Crystal, Symmetry, System, Functional, Result
LaSO, "Cmce, #64", -, SevenNet-l3i5 (machine-learned potential), ΔHf -2.66 eV per atom
Mn2IrAl(110) surface, "F-43m, #216", 6.2 Å thin film, r2SCAN+rVV10, net spin moment 2.05 μ_B/atom